HfRh3B [Pm-3m]
functional: r²SCAN
aggregate compressional wave velocity VP: 5.713 km/s
polycrystalline transverse sound velocity: 3.042 km/s
Debye temperature from elastic constants: 422.6 K

K2SrPbI6 (potassium strontium lead iodide) [Fm-3m]
functional: MS-B86bl
electron effective mass: 0.37 m₀